First-principles data

With binary-encounter-Bethe (BEB) theory on Hartree-Fock orbitals with an ωB97M-V threshold, we obtain for gaseous As(SiH3)3 (name: tris(silyl)arsine) (remark: not checked against measurements) a total electron-impact ionization cross section at 10 eV of 0.180 Å², a total electron-impact ionization cross section at 12 eV of 1.08 Å², a total electron-impact ionization cross section at 15 eV of 3.44 Å², a total electron-impact ionization cross section at 20 eV of 7.84 Å², a total electron-impact ionization cross section at 30 eV of 13.6 Å² and a total electron-impact ionization cross section at 50 eV of 16.9 Å².